## the reaction cyclo[C(CHCH)CHCHCHCH]* + O* → cyclo[C(CHC)CHCHCHCH]* + OH* on Mo(110)
RPBE//rev-vdW-DF2 results
ΔE‡ from the separately adsorbed reactants: 1.32 eV